Calculated properties

C4H10N4O2 (P21/c, monoclinic) by OFR2 -> calculated Eg (direct) 4.418 eV
MgMnSe2 (P-4m2, tetragonal), +2% biaxial strain in the (001) plane, other dimensions held by DFT (LDA) -> hole conductivity effective mass (directional harmonic mean) 0.331 mₑ, highest spin moment of any atom 4.163 Bohr magnetons, magnetocrystalline anisotropy energy (positive for an easy axis) 0.030 meV atom⁻¹, magnetocrystalline anisotropy constant K (K > 0 for an easy axis) 0.183 MJ/m³, orbital moment of the most magnetic element 0.018 Bohr magnetons